{"compound": "ScCoSi₂", "space_group": "Pnma, no. 62", "method": "PBE", "ΔE_f [eV/atom]": -0.74}
{"compound": "K₆LaSb₃", "space_group": "C2/m, no. 12", "method": "r²SCAN+rVV10", "ΔE_f [eV/atom]": -0.67}
{"compound": "Sr₂HfO₄", "space_group": "Pbam, no. 55", "method": "r2SCAN", "ΔE_f [eV/atom]": -3.41}
{"compound": "Lu7Ni2Te2", "space_group": "Imm2", "method": "PBE", "ΔE_f [eV/atom]": -0.64}
{"compound": "VReBr6", "space_group": "P42/m", "method": "r²SCAN+U+rVV10", "ΔE_f [eV/atom]": -0.70}
{"compound": "RbB₅C", "space_group": "P4mm, no. 99", "system": "NSP calculation", "method": "r2SCAN", "ΔE_f [eV/atom]": -0.11}
{"compound": "Cu₃Mg(OH)₆Cl₂", "space_group": "R3̄m, no. 166", "method": "r²SCAN+rVV10", "ΔE_f [eV/atom]": -1.23}
{"compound": "Ti₂FeIr₄Zn", "space_group": "P4/mmm, no. 123", "method": "r2SCAN", "ΔE_f [eV/atom]": -0.67}